DFT results

compound & space group & case & functional & remark & result \\
\hline
Ca2In8Rh & #123 & neutral In vacancy defect (site 2 of 3), 33 atoms per supercell & r²SCAN & - & density of states N(E) averaged over approximately EF ± 0.4 eV 0.405 states/eV per atom \\
alpha′-Ag3In & Pm-3m & (111) surface, 9.6 Å film & optB86b-vdW & doubtful: it includes the strain energy of another functional's geometry & surface energy 0.87 J m-2 \\
SrCrMn2F8 & Cmmm & (100) surface, 10.5 Å film & MS0 & not the ground state & net magnetic moment μ 1.17 μ_B/atom \\
zinc-blende CdTe & F-43m & Fe substituting for Cd, 1 in 16 & EV93 & - & total magnetization of the cell 3.999 Bohr magnetons; largest on-site spin moment 3.281 Bohr magnetons \\
Gd2ZnO4 & C2/m & neutral O vacancy (site 3 of 4), 28-atom cell & HISS & - & computed largest eigenvalue gap in the neighborhood of the Fermi level 3.514 eV; computed energy gap between occupied and unoccupied states 3.514 eV; total magnetization of the cell 56 Bohr magnetons; largest on-site spin moment 6.926 Bohr magnetons \\
C5Ti6 & #12 & - & PET-OMat-S (machine-learned potential) & without LO-TO splitting & highest phonon wavenumber at q = 0 (without LO–TO splitting) 712 cm⁻¹ \\
F6MnNi (11-20) surface & #148 & d_slab = 4.9 Å & r²SCAN+rVV10 & - & net magnetic moment μ 0.62 μ_B/atom \\
Rh2Pd & I4/mmm & (100) surface, 6.7 Å film & r²SCAN+SOC & - & vacuum work function 4.64 eV \\
Ba4Mg5Y & - & (110)-oriented slab, ≈12-Å-thick layer with the outermost Ba substituted by Sr, indices in the ordered crystal's lattice basis & vdW-DF2 & - & density of states N(E) averaged over approximately EF ± 0.2 eV 1.058 states/eV per atom \\
Ga2La5Sn & #140 & neutral interstitial H, 32-atom supercell, referenced to the pure elements & HSE06 & doubtful: it includes the strain energy of another functional's geometry & formation energy -0.82 eV \\
GaNi7P2 & #139 & neutral P vacancy defect, 50-atom supercell, referenced to the pure elements & PBEsol & - & formation energy 3.41 eV \\
Au3BaSi & #160 & - & HSE06 & doubtful: it includes the strain energy of another functional's geometry & formation energy from the elements -0.54 eV per atom \\
CsF5Pb2 (100) surface & #139 & d_slab = 7.1 Å & PBEsol & doubtful: the cell's symmetry or starting geometry may have kept it from a lower structure & computed band gap 2.55 eV \\
MgHg4Se5 & I-4m2 & (100) surface, 8.7 Å film & N12-SX & - & computed minimum vertical band gap 1.462 eV \\
ordered Zr0.6Ti0.4N (001) surface & #139 & d_slab = 11.1 Å & r²SCAN & - & computed band gap 0.00 eV \\
Cl3INb & #12 & Te dopant on a Cl site (2-fold site), site fraction 1/18 & r²SCAN+D3(BJ) & - & total magnetization of the cell 0.999 Bohr magnetons; largest on-site spin moment 0.473 Bohr magnetons \\
BaCa3Pd & #221 & - & PBEsol & - & density of states N(E) averaged over approximately EF ± 0.4 eV 0.892 states/eV per atom \\
MgLaCuZn & F-43m & (110) surface, 7.3 Å film & vdW-DF & - & vacuum work function 2.59 eV \\
Au2Ca3Ga7 & #12 & neutral Ca interstitial, 36 atoms per supercell & HSE12s & - & density of states N(E) averaged over approximately EF ± 0.4 eV 0.278 states/eV per atom \\
SnTe5 (100) surface & #10 & d_slab = 16.4 Å & HSE06 & - & vacuum work function 5.35 eV \\
C4Si3Ti (010) surface & #8 & d_slab = 7.8 Å & optB88-vdW & - & IP 4.93 eV \\
HfInNTi & #164 & neutral Ti on the In site, 32 atoms per supercell & HSE06 & - & density of states N(E) averaged over approximately EF ± 0.4 eV 0.400 states/eV per atom \\
SSe7Sn3Ta & #156 & - & r²SCAN+D3(BJ)-ATM & - & density of states N(E) averaged over approximately EF ± 0.4 eV 0.196 states/eV per atom \\
HRhS2 & #31 & two-dimensional crystal, 1L & HSE06+D3 & - & computed minimum vertical band gap 1.880 eV \\
AuC2SnZr4 & #187 & - & SOGGA & - & density of states N(E) averaged over approximately EF ± 0.4 eV 0.530 states/eV per atom \\
PbSSeSn (11-20) surface & #160 & d_slab = 8.4 Å & PBEsol & doubtful: the cells may differ in a second way, such as a distortion that only some of them made, so their differences needn't come from the stated change & surface energy 0.31 J m-2 \\
Hf3Ti2Ge3 & P63/mcm & neutral Ge interstitial, 32-atom cell & r²SCAN & - & density of states N(E) averaged over approximately EF ± 0.4 eV 0.493 states/eV per atom \\
Co3Fe3Mn & #160 & - & MACE-MPA-0 (machine-learned potential) & - & G_Hill 54.03 GPa; VRH-averaged elastic modulus E 141.9 GPa; single-crystal elastic constant C11 253.1 GPa; single-crystal elastic constant C12 81.56 GPa; single-crystal elastic constant C13 43.72 GPa; single-crystal elastic constant C33 295.6 GPa \\
Ba5Sr2 & R-3m & - & r²SCAN & - & formation energy from the elements 0.00 eV per atom \\
Si2TaZr2 (100) surface & #127 & d_slab = 10.2 Å & vdW-DF-C09 & - & computed band gap 0.00 eV \\
PtSeTe (010) surface & #11 & d_slab = 9.8 Å & PBEsol & - & vacuum work function 4.97 eV \\
trirutile NiO6Ta2 (001) surface & - & d_slab = 18.0 Å & HSE06 & - & largest on-site spin moment 1.759 Bohr magnetons \\